DFT results

hybrid DFT (HSE06) run on orthorhombic SnCu₂SSe₂ in Cmc2₁, (110)-oriented surface, slab thickness = 11.8 Å finished: theoretical E_gap = 1.0 eV
hybrid DFT (HSE06) run on ScZrSi in P4/nmm, (100) surface, 8.0 Å film finished: theoretical E_gap = 0.0 eV